formula, symmetry, case, functional, electron affinity [eV]
rhombohedral Hf3ZrS8, R-3m, "2D sheet, 2-layer-thick film", HSE06+D3, 5.1
orthorhombic Ag2TlAsS4(010) surface, I222, 13.6 Å slab, HSE06, 3.8
Ag2TeCl6, R-3, "sheet, 2 layers", rev-vdW-DF2, 4.7
InAlBP3, Pmn21, "(110) surface, 10.5 Å film", r2SCAN+SOC, 4.3
monoclinic GaAl4P4As(010) surface, Cm, 5.8 Å slab, TM, 5.1
tetragonal SrCaCr2O8(100) surface, I-4m2, 3.7 Å slab, HSEsol, 3.7
MgLaNO, Pca21, "(100) surface, 14.2 Å film", PBEsol, 2.0
BaPtTe, P63/mmc, "(11-20) surface, 4.6 Å film", PBEsol, 2.7
trigonal TlNO2(10-10) surface, P3_121, 6.4 Å slab, HSE06, 2.7
Cs2NaFeCl6 double perovskite(110) surface, -, 14.5 Å slab, HSE06, 4.7
monoclinic Mg3Se2Te(010) surface, Cc, 13.0 Å slab, PBEsol, 3.6
GaSF, -, sheet, HISS, 4.1